Computed values

[HSE06] Sn2Ge5Se7 (R-3m), -3% biaxial strain in the (0001) plane: calculated band gap = 0.00 eV
[WC] FeW2B2 (P4/mbm), +1.5% uniaxial strain along [001]: magnetic moment per atom = 0.33 μ_B/atom